First-principles data

TaCoMo in Imma, 1 + 1 superlattice / PET-OMat-S (machine-learned potential) / isotropic shear modulus μ (Hill approximation): 77.74 GPa / Young's modulus E in the Hill approximation: 207.9 GPa / highest Gamma-point phonon wavenumber of the calculated cell: 322.1 cm⁻¹ / polycrystalline Poisson's ratio ν (Hill average): 0.337 / polycrystalline longitudinal elastic wave velocity v<sub>l</sub>: 5.036 km/s / aggregate shear-wave velocity V<sub>S</sub>: 2.495 km/s